ωB97M-V//ωB97X-D3(BJ) gives the gas-phase electron-impact dissociative ionization MnBr(CO)<sub>4</sub> + e⁻ → CO⁺ + MnBr(CO)<sub>3</sub> + 2e⁻ (remark: not checked against measurements) a thermochemical threshold at 0 K of 15.16 eV.

DFT (LDA) gives orthorhombic antipolar ZrO<sub>2</sub> (space group No. 61, Pbca) containing iron on 6.25% of its cation sites and charge-balancing oxygen vacancies on 1.56% of its O sites (unstressed, disorder represented by a single Zr<sub>30</sub>Fe<sub>2</sub>O<sub>63</sub> quasirandom cell) (remark: not checked against measurements) a shortest cell edge in the pseudocubic setting of 4.980 Å, an intermediate pseudocubic lattice parameter of 5.032 Å and a longest pseudocubic lattice parameter of 5.190 Å.

r²SCAN with semicore states predicts that an O atom (bonded to 3 In at 2.04 to 2.14 Å) in amorphous form of In<sub>2</sub>O<sub>3</sub> (defect-free, melt-quenched sample 2) (remark: such values missed their lab check; a learned potential made the glass) has an oxygen-17 quadrupolar coupling C_Q of 5.58 MHz.

ωB97M-V//ωB97X-D3(BJ) gives the gas-phase protolysis Mo(N(CH3)2)4 + HCl → Mo(N(CH3)2)3Cl + HN(CH3)2 a quantum tunnelling correction factor at 100 °C from the Eckart model for the highest transition state of 1, a quantum tunnelling correction factor at 200 °C from the Eckart model for the highest transition state of 1, a quantum tunnelling correction factor at 300 °C from the Eckart model for the highest transition state of 1 and a quantum tunnelling correction factor at 400 °C from the Eckart model for the highest transition state of 1.

LAK on r²SCAN geometries gives a Ga atom (bonded to 4 O; 3.74 Å from the defect) at an O vacancy (charge 0; the missing O was bonded to 2 In, 1 Ga and 1 Zn; nearest metals Ga at 1.4 Å, In at 2.0 Å, Zn at 2.5 Å, In at 2.7 Å and Zn at 3.2 Å) in amorphous form of InGaZnO<sub>4</sub> (remark: such values missed their lab check; a learned potential made the glass) a ⁷¹Ga quadrupole coupling C_Q (eQV_zz/h) of 20.6 MHz.

PBE0-D3(BJ)/SMD//B3LYP-D4 with no outer waters predicts that the aqueous conversion of [TiOCl2(OH)(H2O)2]⁻ (distorted octahedral, singlet) to [TiOCl2(OH)]⁻ (tetrahedral, singlet) (balanced by liquid water) (remark: not checked against measurements) has a change in standard Gibbs free energy at 25 °C of -19.4 kJ/mol.

transition-state theory with Eckart tunneling on ωB97M-V//ωB97X-D3(BJ) predicts that the gas-phase formation of Ti(SiH<sub>3</sub>)Br<sub>3</sub> and SiH<sub>3</sub>Br from TiBr<sub>4</sub> and Si<sub>2</sub>H<sub>6</sub> by silylation (remark: not checked against measurements) has a log10(k<sub>∞</sub>/k<sub>coll</sub>) at 100 °C of -27.6, a log10(k<sub>∞</sub>/k<sub>coll</sub>) at 200 °C of -22.8, a log10(k<sub>∞</sub>/k<sub>coll</sub>) at 300 °C of -19.7 and a log10(k<sub>∞</sub>/k<sub>coll</sub>) at 400 °C of -17.4.

hybrid DFT (HSE06) predicts that N on O's site in monoclinic HfO2 (P21/c) (on the O site with 3 Hf neighbours at a mean 2.08 Å, net spin 1 μB at charge 0 and 0 μB at charge -1, in a metastable form at charge -1) (remark: one charge is never the lowest (negative U); the host also self-traps holes; such energies were too low in their lab check) has a vertical optical emission energy, defect to valence band, charge -1 before capture of 1.00 eV and an E<sub>abs</sub> for hole photoemission to the valence band from q = 0 (vertical) of 3.34 eV.